Calculated properties

crystal, symmetry, method, remark, formation energy [eV per atom]
Zr3Co4Ge4, Immm, DFT (LDA), doubtful: it includes the strain energy of another functional's geometry, -0.74
Mg2GeSiP4, I-4, DFT-r2SCAN, -, -0.46
YLaAl2O6, R-3, DFT-PBEsol, -, -3.20
Gd3ScS, Pm-3m, DFT-HSE06, -, -0.70